First-principles data

monoclinic Na8Th3ZrTe12 in C2, (26-1) face, slab: large | the study of adsorption in HSE06 (starting from r2SCAN's structures) | adsorption energy of CO by HSE06 -0.70 eV
perovskite strontium hafnium sulfide in Pnma, (100) face, slab: large | the study of adsorption in HSE06 (starting from r2SCAN+rVV10's structures) | adsorption energy of CO by HSE06 -0.54 eV
tetragonal CuZn2ScS4 in I-42m, (102) face, slab: large | the study of adsorption in HSE06 (starting from r2SCAN's structures) | adsorption energy of CO by HSE06 -0.51 eV
tetragonal LiCuZnSiS4 in I-4, (100) face, slab: large | the study of adsorption in HSE06 (starting from r2SCAN's structures) | adsorption energy of CO by HSE06 -0.43 eV
ZrSnS3 in Pnma, (001) surface | the study of adsorption in HSE06 (starting from r2SCAN+rVV10's structures) | adsorption energy of CO by HSE06 0.00 eV
AgCuZnSiS4 in Pc, (010) surface, slab: large | the study of adsorption in HSE06 (starting from r2SCAN's structures) | adsorption energy of CO by HSE06 -0.45 eV
InGa3O6 in P-1, (010) surface | the study of adsorption in HSE06 (starting from r2SCAN's structures) | adsorption energy of CO by HSE06 -0.18 eV
orthorhombic SmScS3 in Pnma, (101) face | the study of adsorption in HSE06 (starting from r2SCAN's structures) | adsorption energy of CO by HSE06 -0.39 eV
Na3CuSe2 in R-3c, (11-20) surface | the study of adsorption in HSE06 (starting from r2SCAN's structures) | adsorption energy of CO by HSE06 -0.14 eV
monoclinic Be2Ge2AsP3 in Pc, (010) face, slab: large | the study of adsorption in HSE06 (starting from r2SCAN's structures) | adsorption energy of CO by HSE06 -0.65 eV
monoclinic ScSb3Se6 in P2_1/c, (001) face, slab: large | the study of adsorption in HSE06 (starting from r2SCAN+rVV10's structures) | adsorption energy of CO by HSE06 -0.46 eV
monoclinic BiCuMg2W4O16 in P2/c, (010) face, slab: large | the study of adsorption in HSE06 (starting from r2SCAN's structures) | adsorption energy of CO by HSE06 -0.44 eV
orthorhombic Zn2BeTe3 in Imm2, (100) face | the study of adsorption in HSE06 (starting from r2SCAN+rVV10's structures) | adsorption energy of CO by HSE06 -0.20 eV
α-lithium iridate in C2/m, (001) face, slab: large | the study of adsorption in HSE06 (starting from r2SCAN's structures) | adsorption energy of CO by HSE06 -0.86 eV
wurtz-stannite Ag2CdGeS4, (010) face | the study of adsorption in HSE06 (starting from r2SCAN's structures) | adsorption energy of CO by HSE06 -0.24 eV
orthorhombic ordered W8.5Mo1.5S19 in Imm2, (010) face, slab: large | the study of adsorption in HSE06 (starting from r2SCAN+rVV10's structures) | adsorption energy of CO by HSE06 -0.84 eV
α-samarium(III) sulfide, (100) face | the study of adsorption in HSE06 (starting from r2SCAN's structures) | adsorption energy of CO by HSE06 -0.32 eV
Li2PaBr6 in P-31m, (10-10) surface, slab: large | the study of adsorption in HSE06 (starting from r2SCAN+rVV10's structures) | adsorption energy of CO by HSE06 -0.25 eV
orthorhombic CuInHfS4 in Imma, (001) face, slab: large | the study of adsorption in HSE06 (starting from r2SCAN+rVV10's structures) | adsorption energy of CO by HSE06 -1.05 eV
monoclinic K2ZrSnTe4 in P2/c, (10-1) face, slab: large | the study of adsorption in HSE06 (starting from r2SCAN+rVV10's structures) | adsorption energy of CO by HSE06 -0.64 eV
orthorhombic BaHfSe3 in Cmcm, (130) face | the study of adsorption in HSE06 (starting from r2SCAN+rVV10's structures) | adsorption energy of CO by HSE06 -0.63 eV
CsLiHfSe3 in Cmcm, (011) surface, slab: large | the study of adsorption in HSE06 (starting from r2SCAN+rVV10's structures) | adsorption energy of CO by HSE06 -0.54 eV
tetragonal ZnCoSe2 in I-42d, (100) face, slab: large | the study of adsorption in HSE06 (starting from r2SCAN+rVV10's structures) | adsorption energy of CO by HSE06 -0.16 eV
AgBiP2S6 in P21, (100) surface, slab: large | the study of adsorption in HSE06 (starting from r2SCAN+rVV10's structures) | adsorption energy of CO by HSE06 -0.19 eV
orthorhombic KLi2P in Pmmn, (001) face, slab: large | the study of adsorption in HSE06 (starting from r2SCAN's structures) | adsorption energy of CO by HSE06 -0.32 eV
monoclinic Ag2TaNbO6 in C2/m, (110) face, slab: large | the study of adsorption in HSE06 (starting from r2SCAN's structures) | adsorption energy of CO by HSE06 -0.33 eV
orthorhombic germanium diselenide in Fdd2, (110) face | the study of adsorption in HSE06 (starting from r2SCAN+rVV10's structures) | adsorption energy of CO by HSE06 -0.03 eV
monoclinic silver indium tungstate in P2/c, (010) face, slab: large | the study of adsorption in HSE06 (starting from r2SCAN's structures) | adsorption energy of CO by HSE06 -0.43 eV
rhombohedral Ag2MgHf3Se8 in R-3m, (0001) face, slab: large | the study of adsorption in HSE06 (starting from r2SCAN's structures) | adsorption energy of CO by HSE06 -0.50 eV
monoclinic WRe2I9 in P2_1/m, (100) face, slab: large | the study of adsorption in HSE06 (starting from r2SCAN+rVV10's structures) | adsorption energy of CO by HSE06 -0.34 eV